Calculated properties

OH-terminated α-Al2O3(0001) with a bridging OH density of 15.3 nm⁻², ordered monolayer of the aminosilane C6H17NSi (O-H* + R-SiMe2(NMe2) → O-SiMe2R* + HNMe2, R = ethyl), coverage 2.04 molecules nm⁻², 2 per surface cell by rev-vdW-DF2 (remark: this kind of calculation missed its lab check) -> monolayer height, measured from the uncoated surface's highest atom to the molecules' highest atom with H omitted 4.2 angstrom
H-passivated Si(111) surface with one H per top-layer Si, ordered monolayer of the alkyne C12H5F17 (Si-H* + R-C≡CH → Si-CH=CHR*, R = 1H,1H,2H,2H-perfluorodecyl), coverage 2.23 molecules nm⁻², 2 per surface cell by rev-vdW-DF2 (remark: this kind of calculation missed its lab check) -> monolayer height, measured from the uncoated surface's highest atom to the molecules' highest atom with H omitted 11.8 angstrom
clean Ta(110) single-crystal surface, ordered monolayer of the phosphonic acid C18H39O3P (R-PO(OH)2 → RPO3H* + ½ H2, R = octadecyl), coverage 4.35 molecules nm⁻², 1 per surface cell by rev-vdW-DF2 (remark: this kind of calculation missed its lab check) -> monolayer height, measured from the uncoated surface's highest atom to the molecules' highest atom with H omitted 21.3 angstrom
adsorbate-free anatase TiO2(101), ordered monolayer of the phosphonic acid C4H11O3P (R-PO(OH)2 → RPO3H* + H*, R = butyl, H* on a surface anion), coverage 2.58 molecules nm⁻², 1 per surface cell by rev-vdW-DF2 (remark: this kind of calculation missed its lab check) -> monolayer height, measured from the uncoated surface's highest atom to the molecules' highest atom with H omitted 3.7 angstrom
clean W(110) single-crystal surface, ordered monolayer of the phosphonic acid C12H11O3P (R-PO(OH)2 → RPO3H* + ½ H2, R = biphenyl-4-yl), coverage 3.54 molecules nm⁻², 1 per surface cell by rev-vdW-DF2 (remark: this kind of calculation missed its lab check) -> monolayer height, measured from the uncoated surface's highest atom to the molecules' highest atom with H omitted 9.9 angstrom
clean Cu(100) single-crystal surface, ordered monolayer of the thiol C11H24S (R-SH → RS* + ½ H2, R = undecyl), coverage 3.94 molecules nm⁻², 1 per surface cell by rev-vdW-DF2 (remark: this kind of calculation missed its lab check; without the metal adatoms that real thiolates bind) -> monolayer height, measured from the uncoated surface's highest atom to the molecules' highest atom with H omitted 11.7 angstrom
pristine (111) face of Cu2O, ordered monolayer of the carboxylic acid C7H5F9O2 (R-COOH → RCOO* + H*, R = 1H,1H,2H,2H-perfluorohexyl, H* on a surface anion), coverage 2.15 molecules nm⁻², 2 per surface cell by rev-vdW-DF2 (remark: this kind of calculation missed its lab check; a non-stoichiometric surface may be more stable; protons moved, so the layer isn't quite the equation's product; includes a rearrangement of the surface) -> monolayer height, measured from the uncoated surface's highest atom to the molecules' highest atom with H omitted 6.9 angstrom
β-Si3N4(0001) surface with 6.0 OH/nm² and 6.0 NH/nm², ordered monolayer of the aminosilane C15H35NSi (O-H* + R-SiMe2(NMe2) → O-SiMe2R* + HNMe2, R = undecyl), coverage 2 molecules nm⁻², 1 per surface cell by rev-vdW-DF2 (remark: this kind of calculation missed its lab check) -> monolayer height, measured from the uncoated surface's highest atom to the molecules' highest atom with H omitted 7.9 angstrom
(001) face of bare monoclinic HfO2, ordered monolayer of the carboxylic acid C11H5F17O2 (R-COOH → RCOO* + H*, R = 1H,1H,2H,2H-perfluorodecyl, H* on a surface anion), coverage 2.53 molecules nm⁻², 2 per surface cell by rev-vdW-DF2 (remark: this kind of calculation missed its lab check; includes a rearrangement of the surface) -> monolayer height, measured from the uncoated surface's highest atom to the molecules' highest atom with H omitted 11.5 angstrom
clean Ru(0001) single-crystal surface, ordered monolayer of the carboxylic acid C13H10O2 (R-COOH → RCOO* + ½ H2, R = biphenyl-4-yl), coverage 3.17 molecules nm⁻², 1 per surface cell by rev-vdW-DF2 (remark: this kind of calculation missed its lab check) -> monolayer height, measured from the uncoated surface's highest atom to the molecules' highest atom with H omitted 9.4 angstrom
pristine (100) face of TiN, ordered monolayer of the phosphonic acid C11H25O3P (R-PO(OH)2 → RPO3H* + ½ H2, R = undecyl), coverage 3.2 molecules nm⁻², 2 per surface cell by rev-vdW-DF2 (remark: this kind of calculation missed its lab check) -> monolayer height, measured from the uncoated surface's highest atom to the molecules' highest atom with H omitted 11.3 angstrom
bare Au(111), ordered monolayer of the thiol C11H24S (R-SH → RS* + ½ H2, R = undecyl), 4.58 molecules per nm², 1 per cell by rev-vdW-DF2 (remark: this kind of calculation missed its lab check; without the metal adatoms that real thiolates bind; without the herringbone reconstruction) -> monolayer height, measured from the uncoated surface's highest atom to the molecules' highest atom with H omitted 13.1 angstrom
clean Ag(111) single-crystal surface, ordered monolayer of the thiol C18H38S (R-SH → RS* + ½ H2, R = octadecyl), coverage 3.97 molecules nm⁻², 2 per surface cell by rev-vdW-DF2 (remark: this kind of calculation missed its lab check; without the metal adatoms that real thiolates bind) -> monolayer height, measured from the uncoated surface's highest atom to the molecules' highest atom with H omitted 17.5 angstrom
clean Co(0001) single-crystal surface, ordered monolayer of the phosphonic acid C11H23O3P (R-PO(OH)2 → RPO3H* + ½ H2, R = undec-10-enyl), coverage 4.76 molecules nm⁻², 1 per surface cell by rev-vdW-DF2 (remark: this kind of calculation missed its lab check) -> monolayer height, measured from the uncoated surface's highest atom to the molecules' highest atom with H omitted 16.2 angstrom
bare wurtzite ZnO(10-10), ordered monolayer of the phosphonic acid C8H19O3P (R-PO(OH)2 → RPO3H* + H*, R = octyl, H* on a surface anion), coverage 2.98 molecules nm⁻², 1 per surface cell by rev-vdW-DF2 (remark: this kind of calculation missed its lab check) -> monolayer height, measured from the uncoated surface's highest atom to the molecules' highest atom with H omitted 9.0 angstrom
α-quartz SiO2(0001) with 9.7 geminal silanols per nm², ordered monolayer of the aminosilane C8H21NSi (O-H* + R-SiMe2(NMe2) → O-SiMe2R* + HNMe2, R = butyl), 3.25 molecules per nm², 2 per cell by rev-vdW-DF2 (remark: this kind of calculation missed its lab check) -> monolayer height, measured from the uncoated surface's highest atom to the molecules' highest atom with H omitted 6.4 angstrom